Computed values

Within r²SCAN, WRuSi in F-43m is found to have an E_f of -0.20 eV atom⁻¹.